Calculated properties

## gaseous IrOF, name: fluorooxoiridium
r2SCAN-D4//ωB97X-D3(BJ) results
remark: not checked against measurements
vertical ionization potential: 10.60 eV
IP_ad: 10.59 eV
E(neutral) − E(anion) with both at the neutral equilibrium geometry: 2.07 eV
adiabatic electron affinity: 2.42 eV
negative-ion vertical detachment energy: 2.51 eV